First-principles data

* Ga4PdRuSc2 [Amm2]: r²SCAN states at the Fermi level 0.63 per eV per atom
* In3PdBa4 [Pmm2]: r²SCAN volume 39 Å³/atom